r²SCAN run on tetragonal intermetallic La2YCoIn (P4/mmm) finished: average interband ε₂ between 800 and 2500 nm = 38